Simulation summary

1. hexagonal wurtzite Al0.86Sc0.14N(0001) slab between the N-terminated (111) surfaces of two TaN electrodes shorted together, 8 cation planes thick, ordered alloy with zigzag chains of the rarer cation, rock-salt TaN strained to fit the film, abrupt single-domain model, at the interface that the polarization points away from: r²SCAN+rVV10 (remark: not checked against measurements; an electrode reconstructed) film–electrode spacing, measured from the outermost cations to the first electrode plane 3.27 Å, corrugation of the electrode plane nearest the film 0.58 Å, σ_Bader (electrode half next to the interface) 2.68 e/nm², avg. Bader charge, outermost film N -2.13 e, maximum N–cation rumpling at the film's termination (positive for N outward) 0.78 Å
2. surface reaction AlI3* → AlI2* + I* over Al3Sc(111) (Al/Sc termination) at a Me-amd coverage of 2.5 per nm², 2.03 nm² cell, Me-amd: N,N'-dimethylacetamidinate: harmonic transition-state theory on RPBE//rev-vdW-DF2 (remark: may be too fast, as any rise to the separated fragments isn't counted) log10 of the reactive sticking probability at 300 °C, assuming no blocking by the layer -3.8